{"formula": "a-InGaZnO4 (cooling rate 3 K/ps)", "case": "O atom (bonded to 1 In and 2 Ga; 3.82 Å from the defect) at an O vacancy holding two H (charge +2; as one H on metal and a hydroxyl; the missing O was bonded to 2 In and 1 Zn; nearest metals In at 2.1 Å, Zn at 2.1 Å, In at 2.2 Å, Ga at 2.9 Å and Zn at 3.4 Å)", "xc": "r²SCAN", "remark": "not checked against measurements; a learned potential made the glass; without the cell's charged background, about 0.2 eV higher per unit of positive charge; with the core hole its sign may differ", "initial-state O 1s core-level binding energy shift relative to the O average in the defect-free film [eV]": 0.56, "initial-state O 1s core-level shift (CLS) from the same atom's binding energy in the pristine structure [eV]": 0.11}
{"formula": "a-InGaZnO (In:Ga:Zn = 4:2:3)", "case": "O atom (bonded to 3 In; to 4 In without the defect; 2.96 Å from the defect) at an O vacancy holding one H (charge +1; as H on metal; the missing O was bonded to 3 In; nearest metals In at 2.0 Å, In at 2.5 Å, Zn at 2.8 Å, In at 2.9 Å and In at 3.3 Å)", "xc": "r²SCAN", "remark": "not checked against measurements; a learned potential made the glass; without the cell's charged background, about 0.2 eV higher per unit of positive charge; with the core hole its sign may differ", "initial-state O 1s core-level binding energy shift relative to the O average in the defect-free film [eV]": -0.11, "initial-state O 1s core-level shift (CLS) from the same atom's binding energy in the pristine structure [eV]": -0.47}